compound & space group & system & method & result \\
\hline
SnSi7C8 & P3m1 & biaxial ε∥ = -2.4%, (0001) plane & GFN1-xTB (tight binding) & harmonic average of the effective mass of holes over crystal directions 1.218 m0; elastic strain energy 21.37 meV per atom; avg. in-plane stress (+ = tension) -12.84 GPa \\
Ta3V3N4 & P4mm & - & PBE & E_form -0.92 eV per atom \\